Simulation summary

Task: estimate the r2SCAN+rVV10 result for InSb3O6(PO4)2 (space group C2/m).
Answer: ΔEf -1.80 eV atom⁻¹

Task: estimate the HSE06 result for CsTlI4 (space group P21/c).
Answer: calculated bandgap 1.98 eV

Task: estimate the PBEsol result for Hf6Sn2C (space group Fm-3m).
Answer: volume per atom 19.2 Å³ per atom

Task: estimate the HSE06 result for P15S2 (space group P-1).
Answer: calculated lowest direct bandgap 0.88 eV

Q: What does r2SCAN+U ΔSCF, scaled to measurement give for calcium monoaluminate (CaAl2O4) (space group P21/m)?
A: The estimated lowest 4f→5d absorption energy of Ce³⁺ is 3.23 eV.

Q: What does r2SCAN+rVV10 give for RaBaPt (space group R-3m)?
A: The crystallographic density Dx is 6.76 g/cc, the energy above the lowest-energy combination of other phases is 0 meV/atom, the E_coh per atom is 3.97 eV atom⁻¹ and the total DOS at the Fermi energy is 0.43 per eV per atom.

Task: estimate the r²SCAN result for a (110)-oriented surface of TiMnFe2Ni4Sb4 (space group P-42m) (remark: on the Ni side of (110), with the saddle 0.41 eV below the gas).
Answer: r2SCAN E_act for surface dissociation of NH3 (gas-phase initial state) 0.00 eV

Q: What does DD-RSH-CAM with spin-orbit coupling give for GeSiB5 (space group P21/c)?
A: The calculated bandgap is 2.06 eV.